Calculated properties

Mg7Ba6H26 (Immm), hole carriers / HSE06 + spin-orbit coupling / Seebeck coefficient at 600 K (doping 1e+18 per cm³): 674 μV/K / Seebeck coefficient at 600 K (doping 1e+19 per cm³): 475 μV/K / Seebeck coefficient at 600 K (doping 1e+20 per cm³): 276 μV/K / Seebeck coefficient at 600 K (doping 1e+21 per cm³): 69 μV/K